When Na$_{2}$Ni(SeO$_{4}$)$_{2}$·2H$_{2}$O (P$\bar{1}$) is calculated with DFT-HSE06, the optical permittivity ε$_{opt}$ is 2.67, the n is 1.63, the double refraction is 0.056, the sub-bandgap reflectance is 0.058 and the electronic polarizability volume is 17.2 Å³ per formula unit.
We ran DFT-r2SCAN on Sc$_{3}$ZrO$_{6}$ (P2$_{1}$/m) and found that its rms vibrational amplitude of scandium along a single axis at T = 298 K is 0.062 Å, its rms vibrational amplitude of zirconium along a single axis at T = 298 K is 0.058 Å and its rms vibrational amplitude of oxygen along a single axis at T = 298 K is 0.068 Å.
When the 1s core orbital of nitrogen in Ca$_{2}$InN (Cmcm) is calculated with DFT-HSE06, the core-level binding energy referenced to the Fermi level is 393.62 eV.
We ran DFT-r2SCAN on Li6TeO6 (R-3) and found that its constant-volume specific heat (Cv, 298 K) is 0.877 J g⁻¹ K⁻¹.
We ran HSE06 + spin-orbit coupling on positive charge carriers (holes) in NiP (Pbca) and found that its Seebeck coefficient S at T = 900 K and doping concentration 1e+18 cm⁻³ is -5 uV/K, its Seebeck coefficient S at T = 900 K and doping concentration 1e+19 cm⁻³ is -5 uV/K, its Seebeck coefficient S at T = 900 K and doping concentration 1e+20 cm⁻³ is -4 uV/K and its Seebeck coefficient S at T = 900 K and doping concentration 1e+21 cm⁻³ is 4 uV/K.
When Fe$_{2}$O(SO$_{4}$)$_{2}$ (C2/m) is calculated with r2SCAN+U and HSE06, the strongest infrared line wavenumber is 1139 1/cm, the integrated IR intensity (strongest peak) is 1948 km/mol, the combined IR intensity of all vibrational modes is 13039 km/mol and the highest infrared-active longitudinal optical mode frequency is 1288 1/cm.
When Y3GaC (Pm-3m) is calculated with HSE06 + spin-orbit coupling, the intrinsic carrier concentration at 300 K is 6.6e+19 cm⁻³, the intrinsic carrier concentration at 600 K is 1e+20 cm⁻³ and the intrinsic carrier concentration at 900 K is 1.7e+20 cm⁻³.
When SrBi3Fe3TiO12 (R3) is calculated with r2SCAN+U and HSE06, the k²_max (thickness-shear mode) is 39.4 %, the highest transverse thin-film piezoelectric coefficient e$_{31}$,f is 4.21 C/m2 and the energy-harvesting figure of merit FOM_max is 23.4 GPa.
When conduction electrons in ordered ZrSe$_{0.5}$S$_{1.5}$ (C2/m) is calculated with HSE06 + spin-orbit coupling, the Seebeck coefficient S at T = 600 K and doping concentration 1e+18 cm⁻³ is -627 uV/K, the Seebeck coefficient S at T = 600 K and doping concentration 1e+19 cm⁻³ is -429 uV/K, the Seebeck coefficient S at T = 600 K and doping concentration 1e+20 cm⁻³ is -238 uV/K and the Seebeck coefficient S at T = 600 K and doping concentration 1e+21 cm⁻³ is -81 uV/K.
We ran r2SCAN + spin-orbit coupling on conduction electrons in Sr$_{4}$AsNTe (Cmcm) (remark: The undoped crystal's own electrons and holes change the coefficient by 10 μV/K or more up to 10¹⁸ per cm³ at 900 K, and the second set's often at heavier doping and lower temperature too. Those values hang on the gap, and on giving electrons and holes the same relaxation time. r2SCAN usually makes a gap too narrow. HSE06 gives these bands a gap of 1.13 eV) and found that its Seebeck coefficient S at T = 600 K and doping concentration 1e+18 cm⁻³ is -458 uV/K, its Seebeck coefficient S at T = 600 K and doping concentration 1e+19 cm⁻³ is -268 uV/K and its Seebeck coefficient S at T = 600 K and doping concentration 1e+20 cm⁻³ is -105 uV/K.
We ran r2SCAN+rVV10 on Ba2GeSb4S10 (P42/mbc) (at 300 K) and found that its 3rd-order/2nd-order force ratio in percent for thermal displacements with classical statistics is 18, its four-phonon percentage of the total scattering rate of heat-carrying phonons is 11 and its percentage contribution of tunneling to thermal conductivity is 39.
We ran r2SCAN+rVV10 on BaSr$_{2}$CaSb$_{2}$O (I4mm) (temp. 600 K) and found that its median v$_{g}$ of heat-carrying phonons along the κ$_{max}$ direction is 1.6 km/s and its median phonon scattering time for heat-carrying modes in the direction of best heat conduction is 4.2 ps.